{"formula": "amorphous In-Zn oxide (In:Zn = 1:5)", "case": "Zn atom (bonded to 3 O and 1 H; to 4 O without the defect; 1.82 Å from the defect) at an O vacancy holding one H (charge -1; as H on metal; the missing O was bonded to 1 In and 3 Zn; nearest metals Zn at 1.8 Å, Zn at 2.0 Å, Zn at 2.2 Å, In at 2.7 Å and Zn at 3.0 Å)", "xc": "LAK on r2SCAN geometries", "remark": "such values missed their lab check; a learned potential made the glass; it may ionize in a larger cell; metals trap two of the electrons, and in HSE06 such forms are almost never as stable as charge +1; includes a lasting rearrangement of the glass", "quadrupole coupling C_Q of ⁶⁷Zn [MHz]": 24.6}
{"formula": "amorphous ternary oxide containing gallium and zinc in a mole ratio of 1 to 2", "case": "Zn atom (bonded to 4 O; 3.80 Å from the defect) at an O vacancy holding one H (charge -1; as H on metal; the missing O was bonded to 4 Zn; nearest metals Zn at 1.7 Å, Zn at 2.0 Å, Zn at 2.3 Å, Zn at 2.7 Å and Zn at 3.3 Å)", "xc": "LAK on r2SCAN geometries", "remark": "such values missed their lab check; a learned potential made the glass; it may ionize in a larger cell; metals trap two of the electrons, and in HSE06 such forms are almost never as stable as charge +1; includes a lasting rearrangement of the glass", "quadrupole coupling C_Q of ⁶⁷Zn [MHz]": 32.1}
{"formula": "amorphous In-Zn oxide (In:Zn = 1:2)", "case": "Zn atom (bonded to 4 O; 3.41 Å from the defect) at an O vacancy (charge +2; the missing O was bonded to 2 In and 2 Zn; nearest metals In at 2.2 Å, Zn at 2.2 Å, In at 2.3 Å, Zn at 2.8 Å and Zn at 3.4 Å)", "xc": "LAK on r2SCAN geometries", "remark": "such values missed their lab check; a learned potential made the glass", "quadrupole coupling C_Q of ⁶⁷Zn [MHz]": 12.1}
{"formula": "amorphous ternary oxide containing gallium and zinc in a mole ratio of 1 to 5", "case": "Zn atom (with a share of the trapped electrons; neighbours O at 1.92, 2.06 and 2.15 Å; nearest metal Zn at 2.45 Å; 2.76 Å from the defect) at interstitial H (charge -1; as a hydroxyl; nearest metals Zn at 2.5 Å, Zn at 2.6 Å, Zn at 2.7 Å, Zn at 2.8 Å and Zn at 2.9 Å)", "xc": "DFT-r2SCAN", "remark": "such values missed their lab check; a learned potential made the glass; metals trap two of the electrons, and in HSE06 such forms are almost never as stable as charge +1; includes a lasting rearrangement of the glass", "quadrupole coupling C_Q of ⁶⁷Zn [MHz]": -26.3, "field-gradient asymmetry η": 0.55}